compound	symmetry	functional	result
orthorhombic AuCu	Pmma	AM05	D(E) averaged from about 0.4 eV below to about 0.4 eV above E_F 0.284 states/eV per atom
Au5Ag2Cu	I4/mmm	PBEsol	bulk elastic modulus 158 GPa